DFT results

compound & space group & system & functional & mean outward shift of the defect site's first shell of neighbours [Å] & largest shift of a host atom [Å] \\
\hline
Cs2NaBiCl6 & Fm-3m & neutral Cs vacancy, 30-atom cell & DFT-r2SCAN & 0.100 & 0.161 \\
β-mercury & - & neutral vacancy (v$_{\mathrm{Hg}}$), 32-atom cell & DFT-PBEsol & -0.072 & 0.149 \\
Al$_{3}$InN$_{4}$ & Amm2 & neutral Al antisite on the In site (Al$_{\mathrm{In}}$), 32-atom cell & DFT-r2SCAN & -0.194 & 0.199 \\
HCrO2 & Cc & neutral O vacancy (site 2 of 2), 32-atom cell & DFT-r2SCAN & 0.002 & 0.049 \\
Ti2RhPtCu2Al2 & P-4m2 & neutral Pt vacancy, 32-atom cell & DFT-r2SCAN & -0.074 & 0.099 \\
Ag$_{2}$CaZn$_{2}$ & I4/mmm & neutral missing Ag atom (v$_{\mathrm{Ag}}$), 25-atom cell & DFT-r2SCAN & -0.266 & 0.745 \\
La$_{2}$Pt$_{3}$ScSi$_{4}$ & P$\bar{4}$m2 & neutral Sc antisite on the Pt site (Sc$_{\mathrm{Pt}}$) (4-fold site), 30-atom cell & DFT-r2SCAN & 0.064 & 0.135 \\
Au3Cu7Ga4 & P-1 & neutral Ga vacancy (next to 4 Au and 6 Cu), 28-atom cell & DFT-r2SCAN & -0.173 & 1.222 \\
Br$_{6}$KNaSr$_{2}$ & R3 & neutral missing Br atom (v$_{\mathrm{Br}}$) (site 1 of 2), 30-atom cell & DFT-HSE06 & -0.040 & 0.201 \\
MgMnSn$_{4}$ & Fmmm & neutral missing Mn atom (v$_{\mathrm{Mn}}$), 24-atom cell & DFT-r2SCAN & -0.032 & 0.070 \\
Ca2VIr3 & P63/mmc & neutral Ca vacancy, 36-atom cell & DFT-r2SCAN & -0.050 & 0.744 \\
AlB$_{8}$Mg$_{2}$Ta & P6/mmm & neutral Al antisite on the Ta site (Al$_{\mathrm{Ta}}$), 48-atom cell & DFT-r2SCAN & -0.029 & 0.039 \\